{"compound": "bare GaN (10-10) substrate", "system": "surface N atom (bonded to H and 3 Ga; level with the adsorbate-free surface's top heavy atom) beside reacted HCOOH (split into CHO2 (on Ga) and H (on N)), adsorbed at an areal density of 1.01/nm²", "method": "r²SCAN on r²SCAN+rVV10 geometries", "remark": "other products may be lower", "atoms-in-molecules (AIM) charge on N in the ground state [e]": -1.50, "Bader charge on core-ionised N, counting the hole's positive charge [e]": -1.33}
{"compound": "α-cristobalite SiO2(101) slab with single (Q3) silanols at a coverage of 4.9 nm⁻²", "system": "N atom (in C8H24N4O3Ta; bonded to 2 C and Ta; accepting an H bond from O; N-C 1.46 Å, N-Ta 1.99 Å) of the adsorbed product of the step O-Ta(NMe2)4* + O3 → O-Ta(NMe2)3(NMeCH2-OOOH)* (earlier: Ta(NMe2)5 binds at O-H and loses NMe2 as HNMe2), adsorbed at an areal density of 0.61/nm²", "method": "r²SCAN on r²SCAN+rVV10 geometries", "remark": "the product may have lower forms", "atoms-in-molecules (AIM) charge on N in the ground state [e]": -1.28, "Bader charge on core-ionised N, counting the hole's positive charge [e]": -1.19, "Bader electrons gained by the adsorbate upon core-hole creation (overestimates the charge transfer)": 0.13}
{"compound": "Si2N2O", "space_group": "Cmc21", "system": "Al on Si's site next to C on N's site, charge 0", "method": "r2SCAN", "N QTAIM charge (single atom, 2.2 Å from the defect centre, lower-valued of 2 site types there) [e]": -2.31, "N QTAIM charge (single atom, 2.2 Å from the defect centre, higher-valued of 2 site types there) [e]": -2.22, "net Bader charge of one oxygen atom located 2.2 Å from the centre of the defect [e]": -1.62, "net Bader charge of one silicon atom located 2.4 Å from the centre of the defect [e]": 3.07, "net Bader charge of one silicon atom located 2.5 Å from the centre of the defect [e]": 3.07, "net Bader charge of one nitrogen atom located 3.0 Å from the centre of the defect [e]": -2.30}
{"compound": "VSi2", "space_group": "P6222", "system": "interstitial N, most stable site, N next to 2 Si and 3 V", "method": "r2SCAN", "Bader charge on N [e]": -2.12, "nitrogen atomic volume V from Bader partitioning [Å³]": 10.5}
{"compound": "an extra N atom in amorphous W36Si14N50", "system": "in one cell, at the most stable site, with nearby atoms Si 1.77, W 2.09, W 2.29, W 2.32 Å away", "method": "r2SCAN", "remark": "a learned potential made the glass", "Bader charge on N [e]": -1.74, "estimated partial volume per N atom [Å³]": -0.2, "maximum atomic displacement in the host (occurring for Si) [Å]": 1.11}
{"compound": "wurtzite aluminum nitride", "space_group": "P63mc", "system": "nearest-neighbor S_N–V_N pair, charge -2, atom: N with 4 Al at 1.84 to 2.07 Å, 3.1 Å from the defect", "method": "r2SCAN", "remark": "leaves out electrons in basins with no nucleus", "QTAIM atomic charge of N in the ground state [e]": -2.41, "defect-induced change in the Bader charge on nitrogen [e]": -0.01}
{"compound": "(2×1)-reconstructed bare diamond(100) surface with unbuckled dimers", "system": "N atom (in C8H23HfN4; bonded to 2 C and Hf; N-C 1.45 to 1.46 Å, N-Hf 2.07 Å; one of 2 alike) of reacted Hf(NMe2)4 (split into C8H23HfN4 (on C) and H (on C)), adsorbed at an areal density of 0.99/nm²", "method": "r²SCAN on r²SCAN+rVV10 geometries", "remark": "other products may be lower", "atoms-in-molecules (AIM) charge on N in the ground state [e]": -1.27, "Bader charge on core-ionised N, counting the hole's positive charge [e]": -1.20, "Bader electrons gained by the adsorbate upon core-hole creation (overestimates the charge transfer)": 0.21}
{"compound": "adsorbate-free Pt(111)", "system": "N atom (bonded to 2 C and Si, and to Pt of the surface; one of 2 alike) of intact adsorbed SiMe2(NMe2)2, adsorbed at an areal density of 0.94/nm²", "method": "r²SCAN on r²SCAN+rVV10 geometries", "atoms-in-molecules (AIM) charge on N in the ground state [e]": -1.37, "Bader charge on core-ionised N, counting the hole's positive charge [e]": -1.27, "Bader electrons gained by the adsorbate upon core-hole creation (overestimates the charge transfer)": 0.52}
{"compound": "a-Al2O3 functionalized with OH at 7.2 groups/nm²", "system": "N atom (in C16H41N4Ta; bonded to 2 C and Ta) of reacted Ta(NtBu)(NEt2)3 (turned into C16H41N4Ta (with H2 from the slab, on O)), adsorbed at an areal density of 0.45/nm²", "method": "r²SCAN on r²SCAN+rVV10 geometries", "remark": "one small patch, and a learned potential made the glass; the surface is metastable, as it has a lower form; other products may be lower", "atoms-in-molecules (AIM) charge on N in the ground state [e]": -1.21, "Bader charge on core-ionised N, counting the hole's positive charge [e]": -1.17, "Bader electrons gained by the adsorbate upon core-hole creation (overestimates the charge transfer)": 0.12}
{"compound": "Si(100)-(2×1):H with H–Si–Si–H dimers", "system": "N atom (bonded to 2 H, and to Si of the surface) of intact adsorbed NH2, adsorbed at an areal density of 0.85/nm²", "method": "r²SCAN on r²SCAN+rVV10 geometries", "remark": "at best metastable, as a reacted form is lower; a bond of the surface opens", "atoms-in-molecules (AIM) charge on N in the ground state [e]": -1.60, "Bader charge on core-ionised N, counting the hole's positive charge [e]": -1.51, "Bader electrons gained by the adsorbate upon core-hole creation (overestimates the charge transfer)": 0.25}
{"compound": "beta-silicon nitride", "system": "nearest-neighbor C_Si–Ti_Si pair, charge -2, atom: N with 1 C at 1.41 Å, 1 Si at 1.69 Å and 1 Ti at 1.92 Å, 1.4 Å from the defect", "method": "r2SCAN", "remark": "the ground state's spin is unsure", "QTAIM atomic charge of N in the ground state [e]": -1.72, "defect-induced change in the Bader charge on nitrogen [e]": 0.59}
{"compound": "O(2×1)/Mo(110) with threefold-hollow adsorption at θ_O = 0.5", "system": "N atom (in C12H30HfN3; bonded to 2 C and Hf; one of 3 alike) of reacted Hf(NEt2)4 (split into C12H30HfN3 (on O) and C4H10N (on Mo)), adsorbed at an areal density of 0.55/nm²", "method": "r²SCAN on r²SCAN+rVV10 geometries", "remark": "other products may be lower", "atoms-in-molecules (AIM) charge on N in the ground state [e]": -1.28, "Bader charge on core-ionised N, counting the hole's positive charge [e]": -1.20, "Bader electrons gained by the adsorbate upon core-hole creation (overestimates the charge transfer)": 0.44, "range (max − min) of N 1s shifts over like atoms in the initial-state approximation [eV]": 0.12}
{"compound": "m-ZrO2(010) with TiN(001) top and bottom electrodes and 5.5 additional O atoms per nm²", "system": "N atom (bonded to 1 C at 1.32 Å and 5 Ti at 2.26 to 2.46 Å; bonded to the added C; in the electrode's outer plane) at interstitial C (1.3 Å outside the electrode's outer plane) in a stack", "method": "r2SCAN", "remark": "one small model of the interface", "nitrogen net charge from Bader partitioning of the ground-state density [e]": -1.62}
{"compound": "h-boron nitride", "system": "nearest-neighbor C_B–C_N pair, 0 charge state, lattice parameters fixed at experimental values", "method": "r2SCAN", "net Bader charge of one nitrogen atom located 3.6 Å from the centre of the defect [e]": -2.22, "net Bader charge of one boron atom located 3.6 Å from the centre of the defect [e]": 2.22}
{"compound": "amorphous HfO2 with a surface fluorine density of 6.7 nm⁻²", "system": "N atom (bonded to 2 C and Hf, and to Hf of the surface; one of 2 alike) of intact adsorbed HfCp(NMe2)3, adsorbed at an areal density of 0.84/nm²", "method": "r²SCAN on r²SCAN+rVV10 geometries", "remark": "one small patch, and a learned potential made the glass; the surface is metastable, as it has a lower form", "atoms-in-molecules (AIM) charge on N in the ground state [e]": -1.30, "Bader charge on core-ionised N, counting the hole's positive charge [e]": -1.21, "Bader electrons gained by the adsorbate upon core-hole creation (overestimates the charge transfer)": 0.15, "range (max − min) of N 1s shifts over like atoms in the initial-state approximation [eV]": 0.08}
{"compound": "bare TiN (100) substrate", "system": "surface N atom (bonded to 5 Ti, and to Si of the adsorbate; 0.2 Å above the adsorbate-free surface's top heavy atom) beside the adsorbed product of the step SiH2(NEt2)2 → SiH2(NEt2)* + NEt2*, adsorbed at an areal density of 0.86/nm²", "method": "r²SCAN on r²SCAN+rVV10 geometries", "remark": "the program warned about the relaxation's electronic state; the product may have lower forms", "atoms-in-molecules (AIM) charge on N in the ground state [e]": -2.12, "Bader charge on core-ionised N, counting the hole's positive charge [e]": -1.69}
{"compound": "bare Ge(100), with buckled dimers (p(2×2))", "system": "N atom (bonded to 2 H and N) of intact adsorbed N2H4, coverage 0.78 per nm²", "method": "r²SCAN on r²SCAN+rVV10 geometries", "atoms-in-molecules (AIM) charge on N in the ground state [e]": -0.73}
{"compound": "adsorbate-free Ni(111)", "system": "N atom (in NH2; bonded to 2 H, and to 2 Ni of the surface; one of 2 alike) of the adsorbed product of the step N2H4 → NH2* + NH2* (N2H4 dissociates at its N-N bond), adsorbed at an areal density of 1.20/nm²", "method": "r²SCAN on r²SCAN+rVV10 geometries", "remark": "the product may have lower forms", "atoms-in-molecules (AIM) charge on N in the ground state [e]": -1.21, "Bader charge on core-ionised N, counting the hole's positive charge [e]": -1.21, "Bader electrons gained by the adsorbate upon core-hole creation (overestimates the charge transfer)": 0.60}
{"compound": "beta-gallium oxide", "space_group": "C2/m", "system": "nearest-neighbor N_O–Ti_Ga pair, charge 0, on the O site with 3 Ga at 1.84 to 1.94 Å and the Ga site with 6 O at 1.94 to 2.07 Å, atom: N with 1 Ti at 1.80 Å and 2 Ga at 1.85 Å, part of the defect", "method": "r2SCAN", "QTAIM atomic charge of N in the ground state [e]": -1.47}
{"compound": "Al3Ni2", "space_group": "P-3m1", "system": "point defect N_i, another low-energy site, N next to 4 Al, host Ni displaced off lattice sites, 1.32 Å from the nearest ideal Ni site", "method": "r2SCAN", "Bader charge on N [e]": -2.35, "nitrogen atomic volume V from Bader partitioning [Å³]": 16.2}
{"compound": "adsorbate-free Co(0001)", "system": "N atom (bonded to 3 C, and to Co of the surface) of intact adsorbed NEt3, adsorbed at an areal density of 1.19/nm²", "method": "r²SCAN on r²SCAN+rVV10 geometries", "atoms-in-molecules (AIM) charge on N in the ground state [e]": -1.06}
{"compound": "C-type yttrium oxide", "system": "nearest-neighbor Hf_Y–N_O pair, charge 0, on the Y site with 6 O at 2.25 to 2.33 Å, atom: N with 1 Hf at 2.03 Å and 3 Y at 2.27 to 2.35 Å, part of the defect", "method": "r2SCAN", "QTAIM atomic charge of N in the ground state [e]": -1.82}
{"compound": "m-HfO2(010) with TiN(001) top and bottom electrodes and 7.5 additional O atoms per nm²", "system": "N atom (bonded to 6 Ti at 2.08 to 2.25 Å; 2.8 Å from the defect's centre; 4.4 Å into the electrode from the electrode's other outer plane) at an N vacancy (4.4 Å into the electrode from the electrode's outer plane) in a stack", "method": "r2SCAN", "remark": "one small model of the interface", "nitrogen net charge from Bader partitioning of the ground-state density [e]": -1.83}
{"compound": "adsorbate-free Cu(110)", "system": "N atom (in C2H6N; bonded to 2 C, and to 2 Cu of the surface) of the adsorbed product of the step SiMe3(NMe2) → SiMe3* + NMe2*, adsorbed at an areal density of 0.93/nm²", "method": "r²SCAN on r²SCAN+rVV10 geometries", "remark": "the product may have lower forms", "atoms-in-molecules (AIM) charge on N in the ground state [e]": -1.14, "Bader charge on core-ionised N, counting the hole's positive charge [e]": -1.15, "Bader electrons gained by the adsorbate upon core-hole creation (overestimates the charge transfer)": 0.63}
{"compound": "hydroxylated anatase TiO2(001) surface (4.7 terminal OH/nm²)", "system": "N atom (in H3N2; bonded to H and N, and to Ti of the surface; accepting an H bond from O) of the adsorbed product of the step OH* + N2H4 → NHNH2* + H2O, adsorbed at an areal density of 0.78/nm²", "method": "r²SCAN on r²SCAN+rVV10 geometries", "remark": "the real surface's full reconstruction is left out; the product may have lower forms", "atoms-in-molecules (AIM) charge on N in the ground state [e]": -0.82, "Bader charge on core-ionised N, counting the hole's positive charge [e]": -0.87, "Bader electrons gained by the adsorbate upon core-hole creation (overestimates the charge transfer)": 0.44}
{"compound": "bare monoclinic ZrO2(-111)", "system": "N atom (bonded to 2 C and Si, and to Zr of the surface; one of 2 alike) of intact adsorbed SiH(NMe2)3, coverage 0.75 per nm²", "method": "r²SCAN on r²SCAN+rVV10 geometries", "atoms-in-molecules (AIM) charge on N in the ground state [e]": -1.40, "Bader charge on core-ionised N, counting the hole's positive charge [e]": -1.28, "Bader electrons gained by the adsorbate upon core-hole creation (overestimates the charge transfer)": 0.23, "range (max − min) of N 1s shifts over like atoms in the initial-state approximation [eV]": 0.25}